DFT results

CrMoZr (Imma, no. 74) by r2SCAN => TN 637 K, T_MFA 1090 K, paramagnetic Curie–Weiss temperature -875 K, energy span of the magnon dispersion 455 meV, maximum spin wave speed c_max 160 km s⁻¹, min. magnon speed 120 km s⁻¹
Rb3PtO2 (Pnnm) by r²SCAN+rVV10 => TN 1.4 K, T_MFA 3.8 K, paramagnetic Curie–Weiss temperature -0.82 K, energy span of the magnon dispersion 2.1 meV, maximum spin wave speed c_max 1.2 km s⁻¹